Simulation summary

| crystal | space group | theory | crystallographic density D$_{x}$ [g/cc] | ΔE vs. competing phases [meV/atom] |
|---|---|---|---|---|
| Cu$_{24}$BiAs$_{7}$S$_{32}$ | P$\bar{4}$2m | r²SCANh | 4.65 | 14 |